DFT results

Ta4SiTe4 (space group Pbam) was studied in r²SCAN+rVV10, where its enthalpy of formation equals -0.57 eV atom⁻¹. Within r²SCAN+U, a statistically disordered mixed crystal of GdNi$_x$Fe$_{1-x}$O$_3$ (x = 0.5) (space group Pnma) is found to have an enthalpy of formation of -2.62 eV atom⁻¹. Within r²SCAN+rVV10, a statistically disordered mixed crystal of CuIn$_x$Al$_{1-x}$Te$_2$ (x = 0.75) (space group I$\bar{4}$2d) is found to have an enthalpy of formation of -0.35 eV atom⁻¹. Within r2SCAN, brannerite-type ZnV2O6 (space group C2/m) is found to have an enthalpy of formation of -2.33 eV atom⁻¹. Within r2SCAN, a random alloy of Co0.5Ni1.5MnGa (space group Fm-3m) is found to have an enthalpy of formation of -0.38 eV atom⁻¹. rhombohedral bismuth vanadium oxide Bi$_6$VO$_{12}$ (space group R$\bar{3}$) was studied in r2SCAN, where its enthalpy of formation equals -1.43 eV atom⁻¹. hexagonal calcium nickel oxide CaNiO$_3$ (space group P6$_3$mc) was studied in r2SCAN, where its enthalpy of formation equals -1.87 eV atom⁻¹. monoclinic manganese chromium oxide Mn$_2$CrO$_5$ (space group P2/c) was studied in r²SCAN+U, where its enthalpy of formation equals -2.03 eV atom⁻¹. CaV4O6 (space group Cmcm) was studied in r2SCAN, where its enthalpy of formation equals -2.65 eV atom⁻¹. A statistically disordered mixed crystal of Mo(S$_{1-x}$Se$_x$)$_2$ (x = 0.3715) (space group R3m) was studied in r²SCAN+rVV10, where its enthalpy of formation equals -0.90 eV atom⁻¹. Within r2SCAN, a statistically disordered mixed crystal of (Ga$_x$Al$_{1-x}$)$_2$O$_3$ (x = 0.75) (space group R$\bar{3}$c) is found to have an enthalpy of formation of -2.37 eV atom⁻¹. Experimentally, SiO2 (Fd-3m) has a formation enthalpy of -209.3 kcal/mol (β-cristobalite, 298 K). Within r2SCAN, high cristobalite (silica) is found to have an enthalpy of formation of -3.00 eV atom⁻¹. BaSrZnGa (space group R3m) was studied in r²SCAN+rVV10, where its enthalpy of formation equals -0.34 eV atom⁻¹. Within r2SCAN, a statistically disordered mixed crystal of Mg$_x$Cr$_{1-x}$O (x = 0.938) (space group Fm$\bar{3}$m) is found to have an enthalpy of formation of -2.88 eV atom⁻¹. When MgTe (phase not stated) is measured, the formation enthalpy is -209.3 kJ/mol (298.15 K). NiAs-type magnesium telluride was studied in r²SCAN+rVV10, where its enthalpy of formation equals -1.01 eV atom⁻¹. Within r²SCAN+rVV10, orthorhombic La$_4$AuO$_4$I$_3$ (space group Amm2) is found to have an enthalpy of formation of -2.89 eV atom⁻¹.